Formula  Symmetry  Case  Method  Remark  Result
indium(III) phosphide  F$\bar{4}$3m  ordered alloy with Ge substituting for 1 of 8 In atoms, neutral In7GeP8 cell of symmetry F-43m, in shear on (111) along [11-2], other stresses relaxed  r2SCAN  not checked against measurements; earlier instabilities weren't tested  theoretical strength in shear τ$_{th}$ (first local maximum of the Cauchy stress) 3.89 GPa; γ$_{eng}$ at τ$_{peak}$ 38.5 %; change in ideal shear strength relative to the pure host -18.3 %
carborundum  F$\bar{4}$3m  in shear on (001) along [110], other stresses relaxed  PBEsol  the same calculation in r2SCAN missed its lab check  theoretical strength in shear τ$_{th}$ (first local maximum of the Cauchy stress) 49.4 GPa
gallium(III) antimonide  F$\bar{4}$3m  under a constant hydrostatic pressure of 8 GPa, in shear on (111) along [11-2], other stresses relaxed, stress and strain counted from the hydrostatic state  PBEsol  not checked against measurements  theoretical strength in shear τ$_{th}$ (first local maximum of the Cauchy stress) 2.34 GPa; γ$_{eng}$ at τ$_{peak}$ 17.5 %
platinum dialuminide  Fm$\bar{3}$m  fluorite-type structure, under a constant hydrostatic pressure of 4 GPa, in shear on (001) along [110], other stresses relaxed, stress and strain counted from the hydrostatic state  r2SCAN  not checked against measurements; in r2SCAN an instability sets in before the peak; the crystal gives way abruptly  theoretical strength in shear τ$_{th}$ (first local maximum of the Cauchy stress) 12.3 GPa; γ$_{eng}$ at τ$_{peak}$ 35 %